According to r2SCAN+SOC, KLu(SeO4)2 (R-3) has a valence-band spin splitting Δv of 0.00 meV, a spin-splitting parameter α of the valence band of 0.00 eV Å, a conduction-band spin splitting of 0.00 meV and a SOC-induced spin-splitting parameter α (conduction band) of 0.00 eV Å.
At the r2SCAN+SOC level, TlCdRhCl6 (P312) shows a valence-band spin splitting Δv of 130 meV and a conduction-band spin splitting of 67 meV.
According to r2SCAN+SOC, α-dibasic lead sulfate has a valence-band spin splitting Δv of 0.00 meV, a spin-splitting parameter α of the valence band of 0.00 eV Å, a conduction-band spin splitting of 0.00 meV and a SOC-induced spin-splitting parameter α (conduction band) of 0.00 eV Å.
According to r2SCAN+SOC, SrHfSiO5 (C2/c, no. 15) has a valence-band spin splitting Δv of 0.00 meV, a spin-splitting parameter α of the valence band of 0.00 eV Å, a conduction-band spin splitting of 0.00 meV and a SOC-induced spin-splitting parameter α (conduction band) of 0.00 eV Å.
At the r2SCAN+SOC level, K2TaNbO6 (P4mm, no. 99) shows a valence-band spin splitting Δv of 0.00 meV and a conduction-band spin splitting of 0.00 meV.
At the r2SCAN+SOC level, LaAl3H12 (R-3m) shows a valence-band spin splitting Δv of 0.00 meV, a spin-splitting parameter α of the valence band of 0.00 eV Å, a conduction-band spin splitting of 0.00 meV and a SOC-induced spin-splitting parameter α (conduction band) of 0.00 eV Å.
According to r2SCAN+SOC, SrCa2Ti2O7 (I4/mmm, no. 139) has a valence-band spin splitting Δv of 0.00 meV, a spin-splitting parameter α of the valence band of 0.00 eV Å, a conduction-band spin splitting of 0.00 meV and a SOC-induced spin-splitting parameter α (conduction band) of 0.00 eV Å.
At the r2SCAN+SOC level, C26H28O2S4 (P-1, no. 2) shows a valence-band spin splitting Δv of 0.00 meV, a spin-splitting parameter α of the valence band of 0.00 eV Å, a conduction-band spin splitting of 0.00 meV and a SOC-induced spin-splitting parameter α (conduction band) of 0.00 eV Å.
At the r2SCAN+SOC level, K4Na2SbAs (P-6m2, no. 187) shows a valence-band spin splitting Δv of 0.00 meV and a conduction-band spin splitting of 0.00 meV.
At the r2SCAN+SOC level, proustite (silver thioarsenite) shows a valence-band spin splitting Δv of 0.00 meV, a conduction-band spin splitting of 2 meV and a SOC-induced spin-splitting parameter α (conduction band) of 0.13 eV Å.
According to r2SCAN+SOC, C9H7AgBF4N7 (P21/m, no. 11) has a valence-band spin splitting Δv of 0.00 meV, a spin-splitting parameter α of the valence band of 0.00 eV Å, a conduction-band spin splitting of 0.00 meV and a SOC-induced spin-splitting parameter α (conduction band) of 0.00 eV Å.
At the r2SCAN+SOC level, SrSn2Se3 (P-3m1, no. 164) shows a valence-band spin splitting Δv of 0.00 meV, a spin-splitting parameter α of the valence band of 0.00 eV Å, a conduction-band spin splitting of 0.00 meV and a SOC-induced spin-splitting parameter α (conduction band) of 0.00 eV Å.
According to r2SCAN+SOC, BeTe (beryllium telluride) (R-3m, no. 166) has a valence-band spin splitting Δv of 0.00 meV, a spin-splitting parameter α of the valence band of 0.00 eV Å, a conduction-band spin splitting of 0.00 meV and a SOC-induced spin-splitting parameter α (conduction band) of 0.00 eV Å.
At the r2SCAN+SOC level, Bi2S3 (bismuth(III) sulfide) (C2/m, no. 12) shows a valence-band spin splitting Δv of 0.00 meV, a spin-splitting parameter α of the valence band of 0.00 eV Å, a conduction-band spin splitting of 0.00 meV and a SOC-induced spin-splitting parameter α (conduction band) of 0.00 eV Å.
According to r2SCAN+SOC, Sc2ZrMoO8 (Cmmm, no. 65) has a valence-band spin splitting Δv of 0.00 meV, a spin-splitting parameter α of the valence band of 0.00 eV Å, a conduction-band spin splitting of 0.00 meV and a SOC-induced spin-splitting parameter α (conduction band) of 0.00 eV Å.
According to r2SCAN+SOC, BaSrZn2F8 (I-4, no. 82) has a valence-band spin splitting Δv of 0.00 meV and a conduction-band spin splitting of 0.00 meV.